{"formula": "gas-phase reaction Ge2H6 → GeH3 + GeH3", "xc": "r2SCAN-D4//PBE0-D3(BJ)", "bond dissociation enthalpy at 298 K [kJ/mol]": 275.7}
{"formula": "AlOF (amorphous)", "case": "reaction Al* + 3 F* + 2 NH3(g) → Al vacancy + AlF3(NH3)2(g) at a top Al atom (originally bonded to 4 F and 2 O), rebuilt surface geometry, in-plane cell area 1.39 nm²", "xc": "HSE06-D3(BJ)//r2SCAN+rVV10", "remark": "not checked against measurements; one site of one small amorphous model", "overall reaction energy per atom removed [eV]": 2.56}
{"formula": "complexation equilibrium Au(H2O)2⁺ + NH3 = Au(NH3)(H2O)⁺ + H2O in aqueous medium", "xc": "r2SCAN-D4/SMD//B3LYP-D4 with no outer waters", "remark": "the same calculation in ωB97M-V/SMD missed its lab check; the method's mean absolute error on like measurements is 8.8 log units", "log10 of the binding constant at 25 °C": 16.5}
{"formula": "RuCp2 adsorbed on a free monolayer of h-BN", "case": "coverage 0.74 per nm², intact", "xc": "r2SCAN+rVV10", "net Bader charge on the adsorbate [e]": -0.01, "vacuum level shift on adsorption [eV]": -0.04}
{"formula": "CH3CHO* → CH2CHO* + H* on Ru(0001)", "xc": "RPBE//rev-vdW-DF2", "remark": "not checked against measurements", "reaction energy (each species adsorbed separately) [eV]": -0.28}
{"formula": "atomic F adsorbed on diamond(100)-(2×1), with one H on each dimer atom", "case": "coverage 0.99 per nm², reacted: HF (with H from the surface, unbound)", "xc": "RPBE-D3//r2SCAN+rVV10", "remark": "not checked against measurements", "reactive adsorption energy from the gas (negative if exothermic) [eV]": -1.90, "reactive adsorption energy (against half a free F2 molecule) [eV]": -0.92}
{"formula": "alpha-quartz SiO2", "sg": "P3221", "case": "Sb on Si's site, charge 0, spin 1/2, about C1 symmetry, nucleus: O with 1 Si at 1.61 Å and 1 Sb at 1.91 Å, 1.91 Å from the atom with the most spin", "xc": "HSE", "net p spin on the atom (in its PAW sphere) [electrons]": 0.014}
{"formula": "cubic CoSi2", "sg": "Fm-3m, cubic", "case": "interstitial lithium (Li_i) diffusion", "xc": "r²SCAN", "remark": "not checked against measurements", "migration barrier (in all three dimensions) [eV]": 2.59, "solution energy at the highest saddle (against bulk Li) [eV]": 2.42}
{"formula": "gas-phase dissociative electron capture by [SiH2(py)] producing [SiH2]⁻ and neutral pyridine", "case": "py: pyridine", "xc": "B2GP-PLYP-D3(BJ)//ωB97X-D3(BJ)", "remark": "not checked against measurements", "thermochemical threshold energy at 0 K [eV]": 0.30}
{"formula": "one absorbed water molecule (undissociated or split into a hydroxyl pair) in an amorphous oxide with cation ratio In:Ga:Zn = 1:4:1", "case": "at a site beside a void where it rests at charge 0 as two hydroxyls, with O bonded to Ga at 1.90 Å, Zn at 2.08 Å, In at 2.38 Å, and O bonded to Zn at 1.96 Å, Zn at 2.11 Å, In at 2.28 Å", "xc": "r²SCAN", "remark": "a learned potential made the glass; not checked against measurements, and a related check on crystals missed; one site in one model; includes a lasting rearrangement of the glass", "energy as two hydroxyls less that as the whole molecule [eV]": -0.11}
{"formula": "gas-phase reaction VI4 + H2O → VI3(OH) + HI", "xc": "r2SCAN-D4//PBE0-D3(BJ)", "remark": "not checked against measurements", "reaction enthalpy at 298 K [kJ/mol]": 11.2}
{"formula": "1T-NiTe2", "case": "r2SCAN-optimized geometry", "xc": "HSE", "remark": "without dispersion, so weakly bound layers or chains may lie too far apart", "mean Fermi velocity [×10⁵ m/s]": 7.77}
{"formula": "H/Si0.5Ge0.5(100)-(2×1) with 1 H on every dimer atom", "case": "reaction Si-H* + ZrCl4 → Si-ZrCl3* + HCl (ligand exchange on a hydrogen-ended surface), 1.22 nm² simulation cell", "xc": "transition-state theory on ωB97M-V//r2SCAN+rVV10 with a CCSD(T) cluster correction", "remark": "not checked against measurements; one random arrangement of the alloy; the products lie above the transition state", "log10 of the rate constant of crossing the barrier in s⁻¹ (from the adsorbed state, 300 °C)": -1.8, "log10 of the rate constant of crossing the barrier in s⁻¹ (from the adsorbed state, 400 °C)": 0.5}
{"formula": "atomic H adsorbed on bare anatase TiO2(101)", "case": "surface coverage 0.86 /nm²", "xc": "r2SCAN+rVV10", "remark": "a self-trapped state could be lower; the gap nearly closes, so it's sensitive to the cell and method", "net Bader charge on the adsorbate [e]": 0.61, "vacuum level shift on adsorption [eV]": -0.49, "magnitude of the adsorbate's Hirshfeld spin moment [μB]": 0.00}
{"formula": "gaseous HfCp2Cl2", "case": "name: dichlorobis(cyclopentadienyl)hafnium", "xc": "binary-encounter-Bethe (BEB) theory on Hartree-Fock orbitals with an ωB97M-V threshold", "remark": "not checked against measurements; Hartree-Fock's electronic state may differ from DFT's", "electron-impact ionization rate coefficient (Maxwellian electrons, kT = 2 eV) [m³/s]": 9.2e-16, "electron-impact ionization rate coefficient (Maxwellian electrons, kT = 3 eV) [m³/s]": 7e-15, "electron-impact ionization rate coefficient (Maxwellian electrons, kT = 5 eV) [m³/s]": 4.3e-14, "electron-impact ionization rate coefficient (Maxwellian electrons, kT = 10 eV) [m³/s]": 2.2e-13}
{"formula": "gaseous SnH2(NH2)2", "case": "name: diamidodihydridotin", "xc": "ωB97M-V without VV10//ωB97X-D3(BJ)", "dipole moment [D]": 1.52}
{"formula": "clean (100) surface of silicon with p(2×2) ordering of buckled dimers", "case": "B atom (in C2H6B; bonded to 2 C, and to Si of the surface) of reacted BMe3 (split into C2H6B (on Si) and CH3 (on Si)), at a coverage of 0.85/nm²", "xc": "PBEsol ΔSCF on r2SCAN+rVV10 geometries", "remark": "not checked against measurements; other products may be lower; less sure, as electrons probably drifted into a level that the hole pulls down", "core-level B 1s binding-energy shift (relative to B bonded to 3 C in gaseous BMe3) [eV]": -1.66}
{"formula": "Au adatom on freestanding monolayer 2H-WS2 under 4% biaxial tensile strain", "xc": "r2SCAN+rVV10", "most stable charge with Fermi level in mid gap [e]": 0.00}
{"formula": "alpha-SnO", "sg": "P4/nmm", "case": "interstitial Mo, with the pure elements as reservoirs", "xc": "HSE", "remark": "an unsure finite-size correction; a lower state may be missing; a hybrid suits this metal reservoir poorly; not checked against measurements", "formation energy with Fermi level in mid gap [eV]": 3.83, "most stable charge with Fermi level in mid gap [e]": 1, "formation energy with Fermi level at valence band top (charge +2) [eV]": 3.62, "formation energy with Fermi level at valence band top (charge +1) [eV]": 3.65, "formation energy with Fermi level at valence band top (charge 0) [eV]": 3.95}
{"formula": "cubic Mo", "sg": "Im-3m, cubic", "case": "under uniaxial tension along [210], all other stress components relaxed", "xc": "r²SCAN", "true tensile stress (at 1% tensile strain) [GPa]": 3.22, "true tensile stress (at 2.5% tensile strain) [GPa]": 7.96, "true tensile stress (at 5% tensile strain) [GPa]": 15.1, "true tensile stress (at 7.5% tensile strain) [GPa]": 21.0, "true tensile stress (at 10% tensile strain) [GPa]": 25.2, "true tensile stress (at 12.5% tensile strain) [GPa]": 27.1}
{"formula": "TiAl3", "sg": "I4/mmm", "case": "H trapped at a vacancy of Al, the lowest of the inequivalent Al sites, H next to 2 Ti and 2 Al, including the vacancy's formation, H taken from H2 gas, removed Al referred to the pure element", "xc": "r²SCAN", "remark": "not checked against measurements", "solution energy (without zero-point energy) [eV]": 2.18, "solution energy (with zero-point energy) [eV]": 2.19}
{"formula": "a-Al2O3 slab with 7.2 surface OH per nm²", "case": "reaction [C6H6N]* + Mo(PhEt)2 → [C6H6N]Mo(PhEt)* + PhEt (Mo(PhEt)2 = bis(ethylbenzene)molybdenum) at a full inhibitor layer of aniline (bound by aniline + OH* → C6H6N* + H2O; 4.5 per nm²), at a gas pressure of 10 Pa, in a 1.11 nm² simulation cell", "xc": "transition-state theory on rev-vdW-DF2//r2SCAN+rVV10", "remark": "not checked against measurements; one patch of a glass that a learned potential made; the slab has a lower form; with estimated vibrations", "Arrhenius activation energy of desorption of the gaseous product (250 °C) [eV]": 0.49, "log10 of the rate constant of desorption of the gaseous product in s⁻¹ (250 °C)": 12.1}
{"formula": "amorphous mixed oxide of indium, gallium and zinc in the atomic proportions 10:1:1", "case": "H atom (neighbours In at 1.89 Å (which has 5 O), In at 2.24 Å (4 O); nearest O at 2.71 and 2.80 Å) at an O vacancy holding two H (charge +2; as one H on metal and a hydroxyl; the missing O was bonded to 2 In, 1 Ga and 1 Zn; nearest metals In at 2.1 Å, Zn at 2.2 Å, In at 2.2 Å, Ga at 2.4 Å and Ga at 3.7 Å)", "xc": "r²SCAN", "remark": "such values missed their lab check, which had only other elements; a learned potential made the glass", "quadrupole coupling C_Q of ²H [MHz]": 0.032, "field-gradient asymmetry η": 0.49}
{"formula": "the gas-phase dissociation CrO2HEt → Cr(O)HEt + O", "xc": "B2GP-PLYP-D3(BJ)//ωB97X-D3(BJ)", "remark": "not checked against measurements; the double hybrid and the other functionals disagree; spin-contaminated", "bond dissociation energy at 0 K [eV]": 6.74}
{"formula": "the gas-phase dissociative electron attachment e⁻ + Si(SiCl3)Cl2 → SiCl2 + SiCl3⁻", "xc": "B2GP-PLYP-D3(BJ)//ωB97X-D3(BJ)", "remark": "not checked against measurements", "thermochemical threshold energy at 0 K [eV]": -1.24}
{"formula": "cubic Al3Lu", "sg": "Pm-3m, cubic", "case": "exchange of a host Al atom with a neighboring Al vacancy, migration path of 2.94 Å, initial-to-final site vector (0.5, 0, 0.5) in crystal coordinates", "xc": "LAK + a wind-force scattering model", "remark": "the same calculation in r2SCAN missed its lab check; its sign is often wrong in transition metals", "electron-wind coefficient K, the wind's effective charge times the resistivity (negative if pushed along the electron flow) (current along the jump) [μΩ cm]": -105}
{"formula": "diffusion of O toward the bulk at the Al/Sc-terminated Al3Sc(111) surface", "case": "1.1 O atoms/nm², from the lowest-energy site within 2.15 Å below the surface to the lowest-energy site at a depth of 2.15–4.3 Å", "xc": "r2SCAN+rVV10 + harmonic transition-state theory on rescaled rev-vdW-DF2 geometries and vibrations", "remark": "not checked against measurements", "log10 of the rate constant in s⁻¹ (200 °C)": 8.4, "log10 of the rate constant in s⁻¹ (300 °C)": 9.2, "log10 of the rate constant in s⁻¹ (400 °C)": 9.7}
{"formula": "supported Pt_6 cluster on bare θ-TaN(0001), Ta-terminated", "case": "unreacted adsorbed state", "xc": "RPBE", "remark": "the same calculation in r2SCAN+rVV10 missed its lab check; a larger cell may hold a lower, longer shape", "energy of the heaped or upright form less the flat-lying form [eV]": 2.10}
{"formula": "gaseous LaBr", "case": "name: lanthanum monobromide", "xc": "binary-encounter-Bethe (BEB) theory on Hartree-Fock orbitals with an ωB97M-V threshold", "remark": "not checked against measurements; its ionization threshold is unsure; Hartree-Fock's electronic state may differ from DFT's; a ground state's spin is unsure; spin-contaminated", "electron-impact ionization rate coefficient (Maxwellian electrons, kT = 2 eV) [m³/s]": 4.7e-15, "electron-impact ionization rate coefficient (Maxwellian electrons, kT = 3 eV) [m³/s]": 1.7e-14, "electron-impact ionization rate coefficient (Maxwellian electrons, kT = 5 eV) [m³/s]": 5.3e-14, "electron-impact ionization rate coefficient (Maxwellian electrons, kT = 10 eV) [m³/s]": 1.5e-13}
{"formula": "InGaZnO4:Nb (R3m, 11.1% substitution on the Zn site, [Nb] = 1.4×10²¹ cm⁻³)", "case": "non-SOC calculation, crystal with distinct Ga and Zn layers, ordered array of charge-neutral dopants, undoped lattice constants from r2SCAN", "xc": "r²SCAN", "remark": "not checked against measurements", "magnetic moment per dopant [μB]": 1.82, "magnetic moment on Nb [μB]": 1.36, "magnetic moment on Nb's neighbors [μB]": 0.05}
{"formula": "Pca2₁ ZrO2 with La on 12.5% and Nb on 12.5% of the cation sites", "case": "stress-free, Zr24La4Nb4O64 SQS supercell, one configuration", "xc": "r2SCAN+rVV10", "remark": "not checked against measurements; the polar phase is strongly distorted", "lattice constant a [Å]": 5.363, "lattice constant b [Å]": 5.127, "lattice constant c [Å]": 5.174}
{"formula": "the reaction CH3CH2CH2* → CH3CHCH2* + H* on Si-terminated NiSi2(111)", "xc": "rev-vdW-DF2", "remark": "this method missed its lab check", "activation barrier from the adsorbed reactant [eV]": 1.54}